First-principles data

* AuTa [Pmmn]: HSE03 density of states within about 0.2 eV of the Fermi level 0.409 states/eV per atom, mean Fermi velocity 5.018 10⁵ m/s
* AlHf4SiC2 [P-6m2], constrained to the Ti4AlSiC2 lattice: HISS+SOC density of states within about 0.2 eV of the Fermi level 0.256 states/eV per atom
* Pt2MgSi2 [C2/m]: PBEsol density of states within about 0.2 eV of the Fermi level 0.275 states/eV per atom, shear modulus (Hill average) 57.46 GPa, Young's modulus (Hill average) 152.5 GPa, Drude plasma energy (mean over directions) 4.449 eV, resistivity times mean free path, ρλ (mean over directions) 17.43 10⁻¹⁶ Ω m², Poisson's ratio (Hill average) 0.327
* HfTiSb [I4mm], constrained to the TiNbSb lattice: r2SCAN density of states within about 0.2 eV of the Fermi level 0.923 states/eV per atom, mean Fermi velocity 2.514 10⁵ m/s, Drude plasma energy (mean over directions) 3.223 eV, Drude plasma energy (in the basal plane) 2.802 eV, Drude plasma energy (along c) 3.932 eV, resistivity times mean free path, ρλ (mean over directions) 13.60 10⁻¹⁶ Ω m²
* Ta2Se [P4/nmm], uniaxial [110] strain of -2.4%: HSE06+D3(BJ) density of states within about 0.2 eV of the Fermi level 0.388 states/eV per atom, energy relative to the unstrained cell 11.45 meV/atom, uniaxial stress, positive in tension -9.163 GPa
* L12 InPt3: sX-LDA density of states within about 0.2 eV of the Fermi level 0.542 states/eV per atom, mean Fermi velocity 5.594 10⁵ m/s
* Zr2CSi [P63/mmc]: LDA (VWN) density of states within about 0.2 eV of the Fermi level 0.372 states/eV per atom
* Heusler Co2FeGe [Fm-3m]: rSCAN density of states within about 0.2 eV of the Fermi level 0.159 states/eV per atom, mean Fermi velocity 9.538 10⁵ m/s, spin polarisation near the Fermi level 88.84 %, largest spin moment on one atom 3.108 μB